Simulation summary

## trigonal Sn2TiS3Se3 in P3m1, #156, at 1 GPa
r2SCAN+rVV10 results
cell volume per atom: 23 Å³/atom

## cubic CoPd7 intermetallic in Fm-3m, #225
PBEsol results
unit cell dimension a: 7.686 Å
D_calc: 11.76 g cm⁻³
mean NN distance: 2.717 Å

## tetragonal Cd3Se2Te in I-4m2, #119
PBEsol results
computed energy band gap: 0.4 eV

## orthorhombic Hf2Ta2CN3 in Cmmm, #65
HSE06 results
N(E) within ~0.2 eV of E_F: 0.276 states/eV per atom

## tetragonal titanium nickel silicide (TiNi2Si2) in I4/mmm, #139
PET-OMat-S (machine-learned potential) results
Hill shear modulus: 54.77 GPa
E_Hill: 147.7 GPa
C11: 191.2 GPa
C12: 129.8 GPa
C13: 146.5 GPa
C33: 265.7 GPa

## B2 NiAl in Pm-3m, #221
optB88-vdW results
remark: without LO-TO splitting
top zone-centre optical mode: 280 cm^-1

## rhombohedral Hg4Zn3Se2Te5 in R3m, #160
r2SCAN+SOC results
cell volume per atom: 31 Å³/atom

## tetragonal HfTiNbPd intermetallic in P4mm, #99
PBEsol results
cell volume per atom: 17 Å³/atom

## orthorhombic Li2BaSnTe2Se2 in Fmm2, #42
r²SCAN results
static k value: 11

## GaAl3PAs3 in Cm, on the lattice of GaAl3PSb3
r²SCAN results
mean NN distance: 2.568 Å
⟨d_NN⟩ (As site, 4-fold coordination): 2.610 Å

## monoclinic Ir2As2TeSe in P21, #4
vdW-DF2 results
remark: doubtful
harmonic mean of the directional hole effective masses: 0.484 mₑ

## Ga3AlPAs3 in Pmm2, +0.5% biaxial strain in the (001) plane
HSE06 results
computed energy band gap: 1.9 eV